DFT results

## Fe3GaRh2O9 (space group P63/mcm), (0001) surface
r2SCAN+U results
ionization potential: 5.93 eV

## BaAl(BO3)F2 (space group No. 176)
r²SCAN results
shear modulus: 44 GPa
Young's modulus: 111 GPa

## As2TeSe2 (space group R-3m)
r2SCAN+D4 results
shear modulus: 19 GPa
Young's modulus: 48 GPa

## ZrGaGe6 (space group Pmma)
r²SCAN results
volume: 20.6 Å³ per atom

## Y4MnFe3O12 (space group No. 7)
r²SCAN results
volume: 11.2 Å³ per atom

## W3O8 (space group P-1)
r2SCAN+U results
energy of formation: -2.08 eV per atom
expt.: W3O8 (monoclinic): formation enthalpy -2274 kJ/mol, or -2.143 eV/atom (298 K)

## MnBr2 (space group No. 147)
r2SCANh results
volume: 26.9 Å³ per atom

## LaYFe2Rh2GeSi3 (space group No. 99)
r²SCAN results
largest atomic moment: 2.55 μB
magnetisation: 0.00 T
size of the spin polarisation at Fermi level: 0.00 %
lead of parallel spins over the best other order: -12 meV per magnetic atom

## MnNbO4 (space group No. 109)
r2SCAN+U results
spin polarisation of a current along its best direction: 0.00 %
largest altermagnetic splitting: 0.00 eV
mean altermagnetic splitting: 0.000 eV
lead of the best altermagnetic order over the best other: -47.7 meV per magnetic atom

## TaF (space group No. 2)
r²SCAN results
density: 10.81 g/cm³
energy above competing phases: 100 meV/atom
cohesive energy: 6.41 eV/atom
states at Fermi level: 0.44 per eV per atom

## SnIr2O7 (space group No. 14)
r2SCAN+rVV10 results
energy of formation: -1.12 eV per atom

## Fe2Ir3 (space group R-3m)
r²SCAN results
net moment: 0.00 μB per atom

## CaLaMgTaO6 (space group Pc)
r²SCAN results
density: 6.47 g/cm³
energy above competing phases: -23 meV/atom
cohesive energy: 6.67 eV/atom

## CuV2Se4 (space group No. 227)
r²SCAN results
density: 5.69 g/cm³
energy above competing phases: 52 meV/atom
cohesive energy: 4.11 eV/atom
states at Fermi level: 0.47 per eV per atom

## LaMg2GaO5 (space group P21/c)
r²SCAN results
volume: 11.1 Å³ per atom

## Ti4Co2Pd3Sn4 (space group No. 137)
r²SCAN results
density: 7.88 g/cm³
energy above competing phases: 35 meV/atom
cohesive energy: 4.64 eV/atom
states at Fermi level: 0.16 per eV per atom

## Cu2FeAlS4 (space group No. 121)
HSE06 results
theoretical band gap: 1.37 eV

## Ni2Sc2Te5 (space group C2/m)
r2SCAN+rVV10 results
volume: 26.9 Å³ per atom

## Zn3InAlN4 (space group No. 156)
r²SCAN results
density: 6.28 g/cm³
energy above competing phases: 85 meV/atom
cohesive energy: 3.60 eV/atom

## Cd2Nb2O7 (space group No. 227)
r²SCAN results
net moment: 0.00 μB per atom

## Nb2Mn2Al (space group No. 12)
GGA-PBEsol results
density: 7.67 g/cm³
energy above competing phases: 37 meV/atom
states at Fermi level: 0.89 per eV per atom

## Co3MnSe4 (space group No. 8)
r2SCAN+rVV10 results
volume: 21.8 Å³ per atom

## CrGe2 (space group No. 180), no spin
r²SCAN results
volume: 13.6 Å³ per atom

## Hf3BN5 (space group No. 10)
r²SCAN results
net moment: 0.00 μB per atom

## Ta7C (space group No. 12)
r²SCAN results
density: 16.01 g/cm³
energy above competing phases: 75 meV/atom
states at Fermi level: 0.83 per eV per atom

## Ni3MoO6 (space group No. 146)
r²SCAN results
largest atomic moment: 1.57 μB
magnetisation: 0.00 T
lead of parallel spins over the best other order: -17 meV per magnetic atom

## Sc2FeCo (space group No. 139)
r²SCAN results
shear modulus: 44 GPa
Young's modulus: 111 GPa

## BaGeO2 (space group No. 2)
r²SCAN results
energy of formation: -2.29 eV per atom

## MnAlSi (space group No. 62)
r²SCAN results
net moment: 0.00 μB per atom

## fluorite-type SrF2
r2SCAN+rVV10 results
density: 4.36 g/cm³
energy above competing phases: -860 meV/atom
cohesive energy: 5.52 eV/atom
expt.: density 4.24 g/cm³ (theoretical full density), cohesive energy 367.1 kcal/mol

## ReTe2Cl12 (space group No. 2)
r2SCAN+rVV10 results
net moment: 0.00 μB per atom

## SrMo2O6 (space group No. 12)
the learned potential PET-MAD, at its own relaxed structure and not DFT's results
volume in a learned potential, at its own relaxed structure: 13.95 Å³ per atom
formation energy in a learned potential, at its own relaxed structures: -2.464 eV per atom
energy above rivals in a learned potential, at its own relaxed structures: 89 meV per atom